compound; space group; functional; result; experimental value
NiSiS; No. 29; r²SCAN+rVV10; "ρ_calc 4.75 g/cm3; E_hull (compound itself excluded from the hull) 152 meV per atom; atomisation energy per atom 4.76 eV atom⁻¹"; -
Sn₃Pd₂RhLu₃; No. 189; r2SCAN; "ρ_calc 10.79 g/cm3; atomisation energy per atom 4.99 eV atom⁻¹; DOS at the Fermi level 0.35 per eV per atom"; -
MnLiF₃; No. 221; r²SCAN+U; "ρ_calc 4.19 g/cm3; E_hull (compound itself excluded from the hull) 329 meV per atom"; -
Be₃K₂O₃S; No. 150; r²SCAN+rVV10; "ρ_calc 1.84 g/cm3; atomisation energy per atom 5.03 eV atom⁻¹"; -
FeMnLiGe; No. 216; PBE; "ρ_calc 6.70 g/cm3; atomisation energy per atom 3.65 eV atom⁻¹; DOS at the Fermi level 0.60 per eV per atom"; -
MoVCrO₆; No. 102; r²SCAN+U; ρ_calc 5.27 g/cm3; -
Fe2VO4; Imma; r²SCAN+U; "ρ_calc 5.00 g/cm3; E_hull (compound itself excluded from the hull) 7 meV per atom"; -
cadmium(II) hydroxide; No. 33; r²SCAN+D4; "ρ_calc 4.89 g/cm3; E_hull (compound itself excluded from the hull) 25 meV per atom"; Cd(OH)2 (trigonal, P-3m1): density = 4790 kg/m³, or 4.79 g/cm³ (288 K)
CoGdB₄; No. 55; r2SCAN; "ρ_calc 7.41 g/cm3; E_hull (compound itself excluded from the hull) 24 meV per atom; atomisation energy per atom 6.13 eV atom⁻¹; DOS at the Fermi level 0.21 per eV per atom"; -
Li4Ba5Cd2S9; R-3m; r²SCAN+rVV10; "ρ_calc 3.94 g/cm3; atomisation energy per atom 4.15 eV atom⁻¹"; -
CoScH₆; No. 12; r2SCAN; "ρ_calc 3.50 g/cm3; E_hull (compound itself excluded from the hull) 62 meV per atom; atomisation energy per atom 3.11 eV atom⁻¹"; -
NaLuS2; R-3m; PBE; "ρ_calc 4.94 g/cm3; E_hull (compound itself excluded from the hull) -154 meV per atom; atomisation energy per atom 4.67 eV atom⁻¹"; -
CrRb₂I₄Br; No. 107; r²SCAN+U; "ρ_calc 3.88 g/cm3; E_hull (compound itself excluded from the hull) 57 meV per atom"; -
HfFe₂LuO₆; No. 1; r²SCAN+U; "ρ_calc 7.93 g/cm3; E_hull (compound itself excluded from the hull) 95 meV per atom"; -
BeTlF₃; No. 62; PBE; "ρ_calc 5.19 g/cm3; E_hull (compound itself excluded from the hull) -14 meV per atom; atomisation energy per atom 4.55 eV atom⁻¹"; -
BiCa₄Br₅; No. 12; r²SCAN+rVV10; "ρ_calc 3.87 g/cm3; E_hull (compound itself excluded from the hull) 29 meV per atom"; -